Computed values

- α-cristobalite SiO2(101) with 4.9 single silanols per nm², band of the Si-O stretch of OH bonded to Si (mixed with the bend of OH bonded to Si; motion of the slab's own bonds; the lower in wavenumber of 2 such; one mode per cell) at the reacting site before the step O-MoCl4* + H2O → O-MoCl3(OH)* + HCl (earlier: MoCl5 binds at O-H and loses Cl as HCl), 1.6 nm² cell: r2SCAN+rVV10 (remark: not checked against measurements) surface-normal component of the infrared intensity per cell 25 km/mol
- hydroxylated α-Al2O3(1-102) surface with 4.1 terminal and 4.1 bridging OH groups per nm², band of the bend of OH bonded to three Al (the lower in wavenumber of 2 such; 4 modes per cell) at the reacting site before the step O-H* + HfCl4 → O-HfCl3* + HCl, cell area 1.2 nm²: PBEsol (remark: not checked against measurements) surface-normal component of the infrared intensity per cell 33 km/mol
- 2×1-reconstructed (100) face of silicon with each row consisting of identically oriented OH–Si–Si–H dimers, band of the Si-O stretch of OH bonded to Hf and Si (one mode per cell) at the reacting site after the step O-H* + HfCl4 → O-HfCl3* + HCl, cell area 1.2 nm²: rev-vdW-DF2 (remark: not checked against measurements; the product may have lower forms) surface-normal component of the infrared intensity per cell 32 km/mol
- β-Si3N4(0001) (NH2: 6.0 nm⁻², NH: 6.0 nm⁻²), band of the umbrella of CH3 bonded to N (one mode per cell) at the reacting site after the step N-Hf(NH2)(NEtMe)2* + NH3 → N-Hf(NH2)2(NEtMe)* + HNEtMe (earlier: Hf(NEtMe)4 binds at N-H and loses NEtMe as HNEtMe, then NH3 replaces the grafted group's NEtMe with NH2, releasing HNEtMe), cell area 1.5 nm²: PBEsol (remark: not checked against measurements; the product may have lower forms; rough, from few k-points) in-plane IR intensity per cell (x + y) 5.3 km/mol